First-principles data

Compound  System  Method  Remark  Hf 4f7/2 chemical shift referenced to the substrate's own Hf 4f7/2 line [eV]
clean (001) face of HfO2 in the monoclinic phase  surface Hf atom (bonded to 6 O, and to Cl of the adsorbate; 1.2 Å below the adsorbate-free surface's top heavy atom) beside intact adsorbed TaCl5, adsorption density 0.95 nm⁻²  HSE06 ΔSCF on r2SCAN+rVV10 geometries  its lab check passed, but had no case like this; the surface is metastable, as it has a lower form; at best metastable, as a reacted form is lower; less sure for a transition metal in a compound  0.33